## NbSiC₂ (R3m), neutral V_C defect (3-fold site), 28-atom host supercell
GGA-PBE results
mean outward relaxation of the nearest neighbours around the defect: 0.007 angstrom
largest atomic shift in the host crystal: 0.352 angstrom

## CeMg2Si2-type BaPd₂As₂, neutral As_Pd defect, 30-atom host supercell
r²SCAN results
mean outward relaxation of the nearest neighbours around the defect: 0.173 angstrom
largest atomic shift in the host crystal: 0.177 angstrom

## In₃Al₃PAs₅ (P3m1), neutral As_In defect (site 3 of 3), 36-atom host supercell
GGA-PBE results
mean outward relaxation of the nearest neighbours around the defect: -0.001 angstrom
largest atomic shift in the host crystal: 0.090 angstrom

## HfNi₄As₂ (P4₂/mnm), neutral Ni_Hf defect, 28-atom host supercell
r²SCAN results
mean outward relaxation of the nearest neighbours around the defect: -0.018 angstrom
largest atomic shift in the host crystal: 0.277 angstrom